According to DFT-PBE, BaSrCrBiSe6 (F-43m) has a mean density of states in a window of roughly ±0.2 eV centred on E<sub>F</sub> of 0.883 states/eV per atom, a near-E<sub>F</sub> spin polarization of 46.45 % and a largest atomic spin magnetic moment of 2.445 μB.
At the MACE-MPA-0 (machine-learned potential) level, MoSi3C4 (P3m1) (+3% shear strain between [11-20] and [1-100]) shows a strain energy per atom of 3.800 meV per atom and a shear stress of 3.682 GPa.
According to PBE+U, monoclinic TiFe<sub>3</sub>Na<sub>3</sub>O<sub>8</sub> (P2/m, #10) has an a-axis lattice constant of 5.240 Å, a b lattice parameter of 6.049 Å, a lattice constant c of 5.801 Å and a β (conventional cell) of 108.0 deg.
At the DFT-PBEsol level, monoclinic SnNiAg<sub>2</sub> (Pm, #6) shows a volume of 16.3 Å³/atom.
At the DFT-r2SCAN level, rhombohedral CrPd<sub>3</sub>K<sub>2</sub>O<sub>6</sub> (R-3m, #166) shows a computed E<sub>CBM</sub> − E<sub>VBM</sub> over the mesh k-points only (may exceed the true E<sub>g</sub>, taken as 0 if below 0.1 eV) of 0.00 eV.
At the HSE03 level, inverse spinel SnCo<sub>2</sub>O<sub>4</sub> (Imma, #74) (remark: not the ground state) shows a computed band gap E<sub>g</sub> of 1.94 eV.
According to DFT-PBEsol, orthorhombic PtRuRe<sub>2</sub>Si<sub>2</sub> (Pmn2<sub>1</sub>, #31) ((010) biaxial strain, ε<sub>∥</sub> = +1.6%, ε<sub>⊥</sub> = 0) has a mean density of states in a window of roughly ±0.4 eV centred on E<sub>F</sub> of 0.596 states/eV per atom.
Experimentally, MoSi2 (tetragonal, I4/mmm) has a density of 6.26 g/cm³ (theoretical density). According to DFT-PBEsol, cubic moly disilicide (Fm-3m, #225) has a density ρ of 5.174 g/cm³, a mean distance to the closest neighbouring atom of 2.512 Å, an a-axis lattice constant of 5.802 Å and a minimum distance from Mo to any other atom of 2.512 Å.